DFT results

HSE06 on r²SCAN geometries gives an In atom (neighbours O at 2.13, 2.13, 2.15, 2.33 and 2.46 Å; nearest metal Ga at 2.93 Å; 1.96 Å from the defect) with the most spin in its sphere at an O vacancy (charge +1; the missing O was bonded to 2 In and 1 Ga; nearest metals In at 2.0 Å, Ga at 2.0 Å, In at 2.0 Å, In at 3.5 Å and In at 3.9 Å) in a-In-Ga-O (cation ratio In:Ga = 2:1) (remark: not checked against measurements; a learned potential made the glass; the structure isn't a minimum in HSE06; it may ionize in a larger cell; this method's Ga and In couplings were 30 to 70% too small in two measured radicals; the isotropic part lacks core polarization; this form is never the stable one in HSE06) an A_iso(¹¹⁵In) of 2147 MHz, a ¹¹⁵In A-tensor principal value (smallest by absolute value) of 2092 MHz, an intermediate-magnitude principal value of the ¹¹⁵In hyperfine tensor of 2093 MHz and an A_max(¹¹⁵In) (hyperfine principal value of largest magnitude) of 2255 MHz.

r2SCAN predicts that an In atom (neighbours O at 2.07, 2.10 and 2.14 Å; nearest metal Zn at 3.24 Å; 1.65 Å from the defect) with the most spin in its sphere at an O vacancy with one H 3.3 Å away (charge 0; as H on metal; the missing O was bonded to 1 In, 1 Ga and 1 Zn; the metals nearest to the vacant site are In at 1.7 Å, Zn at 2.1 Å, In at 2.2 Å, Ga at 3.4 Å and In at 3.5 Å) in amorphous In-Ga-Zn-O (In:Ga:Zn = 2:1:2) (remark: not checked against measurements; a learned potential made the glass; this method's Ga and In couplings were 30 to 70% too small in two measured radicals; the isotropic part lacks core polarization; this form is never the stable one in HSE06) has an A_iso(¹¹⁵In) of 4055 MHz, a ¹¹⁵In A-tensor principal value (smallest by absolute value) of 3958 MHz, an intermediate-magnitude principal value of the ¹¹⁵In hyperfine tensor of 3963 MHz and an A_max(¹¹⁵In) (hyperfine principal value of largest magnitude) of 4243 MHz.

HSE06 on r²SCAN geometries predicts that an In atom (neighbours O at 2.05, 2.09, 2.10, 2.18 and 2.24 Å; nearest metal Zn at 2.98 Å; 3.6 Å from the defect) at an O vacancy holding one H (charge 0; as H on metal; the missing O was bonded to 3 In and 1 Zn; nearest metals Zn at 2.3 Å, In at 2.3 Å, In at 2.3 Å, In at 2.6 Å and In at 3.0 Å) in amorphous In-Ga-Zn-O (In:Ga:Zn = 1:3:6) (remark: not checked against measurements; a learned potential made the glass; it may ionize in a larger cell; this method's Ga and In couplings were 30 to 70% too small in two measured radicals; the isotropic part lacks core polarization; this form is never the stable one in HSE06) has an A_iso(¹¹⁵In) of 97.0 MHz, a ¹¹⁵In A-tensor principal value (smallest by absolute value) of 95.0 MHz, an intermediate-magnitude principal value of the ¹¹⁵In hyperfine tensor of 96.0 MHz and an A_max(¹¹⁵In) (hyperfine principal value of largest magnitude) of 101 MHz.

r2SCAN predicts that an In atom (neighbours O at 2.13, 2.14, 2.19 and 2.26 Å; nearest metal Zn at 2.84 Å; 2.88 Å from the defect) with the most spin in its sphere at an O vacancy holding one H (charge 0; as H on metal; the missing O was bonded to 2 In and 1 Ga; nearest metals Ga at 2.0 Å, In at 2.3 Å, In at 2.9 Å, Ga at 3.0 Å and In at 3.5 Å) in low-density amorphous InGaZnO4 (5.24 g/cm³) (remark: not checked against measurements; a learned potential made the glass; it may ionize in a larger cell; this method's Ga and In couplings were 30 to 70% too small in two measured radicals; the isotropic part lacks core polarization; this form is never the stable one in HSE06) has an A_iso(¹¹⁵In) of 4462 MHz, a ¹¹⁵In A-tensor principal value (smallest by absolute value) of 4383 MHz, an intermediate-magnitude principal value of the ¹¹⁵In hyperfine tensor of 4391 MHz and an A_max(¹¹⁵In) (hyperfine principal value of largest magnitude) of 4612 MHz.

HSE06 on r²SCAN geometries predicts that an In atom (neighbours O at 2.12, 2.15, 2.17, 2.21 and 2.38 Å; H at 2.08 Å; nearest metal Ga at 2.92 Å; 2.08 Å from the defect) at an O vacancy with one H 3.3 Å away (charge 0; as H on metal; the missing O was bonded to 2 In, 1 Ga and 1 Zn; the metals nearest to the vacant site are In at 1.9 Å, In at 2.0 Å, In at 2.6 Å, In at 2.8 Å and Ga at 3.4 Å) in amorphous In-Ga-Zn-O (In:Ga:Zn = 2:3:1) (remark: not checked against measurements; a learned potential made the glass; this method's Ga and In couplings were 30 to 70% too small in two measured radicals; the isotropic part lacks core polarization; this form is never the stable one in HSE06) has an A_iso(¹¹⁵In) of 37.7 MHz, a ¹¹⁵In A-tensor principal value (smallest by absolute value) of 36.7 MHz, an intermediate-magnitude principal value of the ¹¹⁵In hyperfine tensor of 36.8 MHz and an A_max(¹¹⁵In) (hyperfine principal value of largest magnitude) of 39.6 MHz.

r2SCAN predicts that an In atom (neighbours O at 2.06, 2.10, 2.16, 2.22 and 2.29 Å; nearest metal Ga at 2.84 Å; 2.72 Å from the defect) at an O vacancy holding one H (charge 0; as H on metal; the missing O was bonded to 3 In and 1 Ga; nearest metals Ga at 1.7 Å, In at 2.2 Å, In at 2.7 Å, In at 2.8 Å and Ga at 3.5 Å) in a-In-Ga-O (cation ratio In:Ga = 1:1) (remark: not checked against measurements; a learned potential made the glass; this method's Ga and In couplings were 30 to 70% too small in two measured radicals; the isotropic part lacks core polarization; this form is never the stable one in HSE06) has an A_iso(¹¹⁵In) of 706 MHz, a ¹¹⁵In A-tensor principal value (smallest by absolute value) of 668 MHz, an intermediate-magnitude principal value of the ¹¹⁵In hyperfine tensor of 677 MHz and an A_max(¹¹⁵In) (hyperfine principal value of largest magnitude) of 771 MHz.

HSE06 on r²SCAN geometries gives the metal with the most spin at an O vacancy holding one H (charge 0; with one electron trapped on metals) in amorphous In-Ga-Zn-O (In:Ga:Zn = 10:1:1) (remark: not checked against measurements; a learned potential made the glass; this method's Ga and In couplings were 30 to 70% too small in two measured radicals; the isotropic part lacks core polarization; such forms are almost never the stable ones; most sites may ionize in a larger cell; some sites have a separate and much higher structure than the next lower charge's) a mean ¹¹⁵In Fermi-contact coupling over 6 sites that are In of 4797 MHz, a ¹¹⁵In isotropic hyperfine constant A_iso (lowest of the 6 sites at which that atom is In) of 1806 MHz, a maximum ¹¹⁵In a_iso across the 6 sites where that metal is indium of 6979 MHz and a ¹¹⁵In isotropic hyperfine constant a_iso, 1σ over 6 sites where that metal is In of 2010 MHz.

HSE06 on r²SCAN geometries gives an In atom (neighbours O at 2.09, 2.16, 2.20, 2.27, 2.27 and 2.27 Å; nearest metal Ga at 3.25 Å; 5.6 Å from the defect) at an O vacancy holding one H (charge 0; as H on metal; the missing O was bonded to 2 In and 1 Ga; nearest metals In at 2.0 Å, Ga at 2.2 Å, Ga at 2.9 Å, In at 3.3 Å and In at 3.6 Å) in a-In-Ga-O (cation ratio In:Ga = 3:1) (remark: not checked against measurements; a learned potential made the glass; it may ionize in a larger cell; this method's Ga and In couplings were 30 to 70% too small in two measured radicals; the isotropic part lacks core polarization; this form is never the stable one in HSE06) an A_iso(¹¹⁵In) of 150 MHz, a ¹¹⁵In A-tensor principal value (smallest by absolute value) of 148 MHz, an intermediate-magnitude principal value of the ¹¹⁵In hyperfine tensor of 148 MHz and an A_max(¹¹⁵In) (hyperfine principal value of largest magnitude) of 154 MHz.

r2SCAN predicts that an In atom (neighbours O at 2.07, 2.08, 2.13, 2.14 and 2.18 Å; nearest metal Zn at 2.82 Å; 5.03 Å from the defect) at an O vacancy holding one H (charge 0; as H on metal; the missing O was bonded to 2 In and 1 Zn; nearest metals Zn at 2.0 Å, In at 2.1 Å, In at 2.6 Å, Zn at 2.8 Å and Zn at 3.0 Å) in a-In-Zn-O (cation ratio In:Zn = 1:5) (remark: not checked against measurements; a learned potential made the glass; it may ionize in a larger cell; this method's Ga and In couplings were 30 to 70% too small in two measured radicals; the isotropic part lacks core polarization; this form is never the stable one in HSE06) has an A_iso(¹¹⁵In) of 99.0 MHz, a ¹¹⁵In A-tensor principal value (smallest by absolute value) of 95.0 MHz, an intermediate-magnitude principal value of the ¹¹⁵In hyperfine tensor of 96.0 MHz and an A_max(¹¹⁵In) (hyperfine principal value of largest magnitude) of 105 MHz.

LAK on r²SCAN geometries gives an In atom (neighbours O at 2.05, 2.05, 2.14, 2.19 and 2.35 Å; nearest metal Zn at 2.84 Å; 4.97 Å from the defect) at an O vacancy with one H 3.9 Å away (charge 0; as H on metal; the missing O was bonded to 1 In and 3 Zn; the metals nearest to the vacant site are In at 1.9 Å, Zn at 1.9 Å, In at 2.4 Å, In at 2.6 Å and Zn at 3.2 Å) in a-In-Zn-O (cation ratio In:Zn = 1:2) (remark: not checked against measurements; a learned potential made the glass; it may ionize in a larger cell; the isotropic part lacks core polarization; this form is never the stable one in HSE06) an A_iso(¹¹⁵In) of 31.8 MHz, a ¹¹⁵In A-tensor principal value (smallest by absolute value) of 29.9 MHz, an intermediate-magnitude principal value of the ¹¹⁵In hyperfine tensor of 30.2 MHz and an A_max(¹¹⁵In) (hyperfine principal value of largest magnitude) of 35.2 MHz.

LAK on r²SCAN geometries gives an In atom (neighbours O at 2.04, 2.05 and 2.31 Å; H at 2.13 Å; nearest metal Zn at 2.97 Å; 2.1 Å from the defect) with the most spin in its sphere at an O vacancy holding one H (charge 0; as H on metal; the missing O was bonded to 1 In, 1 Ga and 1 Zn; nearest metals Ga at 2.0 Å, In at 2.1 Å, Zn at 2.5 Å, Zn at 3.3 Å and Zn at 3.7 Å) in amorphous In-Ga-Zn-O (In:Ga:Zn = 5:1:6) (remark: not checked against measurements; a learned potential made the glass; it may ionize in a larger cell; the isotropic part lacks core polarization; this form is never the stable one in HSE06) an A_iso(¹¹⁵In) of 5453 MHz, a ¹¹⁵In A-tensor principal value (smallest by absolute value) of 5343 MHz, an intermediate-magnitude principal value of the ¹¹⁵In hyperfine tensor of 5351 MHz and an A_max(¹¹⁵In) (hyperfine principal value of largest magnitude) of 5664 MHz.

r2SCAN predicts that an In atom (neighbours O at 2.00, 2.13, 2.15, 2.17 and 2.17 Å; nearest metal Zn at 2.98 Å; 4.38 Å from the defect) at an O vacancy holding one H (charge 0; as H on metal; the missing O was bonded to 3 In; nearest metals In at 2.1 Å, In at 2.2 Å, In at 2.8 Å, In at 2.9 Å and In at 3.5 Å) in a-In-Zn-O (cation ratio In:Zn = 2:1) (remark: not checked against measurements; a learned potential made the glass; the structure isn't a minimum in HSE06; this method's Ga and In couplings were 30 to 70% too small in two measured radicals; the isotropic part lacks core polarization; this form is never the stable one in HSE06) has an A_iso(¹¹⁵In) of -34.8 MHz, a ¹¹⁵In A-tensor principal value (smallest by absolute value) of -33.5 MHz, an intermediate-magnitude principal value of the ¹¹⁵In hyperfine tensor of -34.8 MHz and an A_max(¹¹⁵In) (hyperfine principal value of largest magnitude) of -36.2 MHz.